According to r2SCAN and r2SCAN+rVV10, CdSe [No. 160] has a highest polar LO phonon frequency of 206 cm^-1. Experimentally, CdSe (wurtzite, P63mc) has a zone-centre LO phonon of 217 cm⁻¹.
At the r2SCAN meta-GGA level, Al2La2GeS8 [No. 36] (600 K) shows a lattice thermal conductivity along the a axis within a single 100 nm grain of 1.0 W/mK, a lattice contribution to the thermal conductivity along b within one grain of size 100 nm of 0.99 W/mK and a lattice thermal conductivity along the c axis within a single 100 nm grain of 0.63 W/mK.